Crystal	Space group	Method	Remark	Formation energy per atom [eV/atom]
TaNbAgF12	P1	SG4	doubtful: it includes the strain energy of another functional's geometry	-2.65
Y$_{6}$SiTe$_{3}$S$_{2}$	C2/m	r2SCAN	-	-1.77
ZrTiNb$_{2}$Si$_{8}$	C222	revTPSS	doubtful: it includes the strain energy of another functional's geometry	-0.70
Au$_{3}$SnBi$_{3}$	R-3	LDA	doubtful: it includes the strain energy of another functional's geometry	-0.01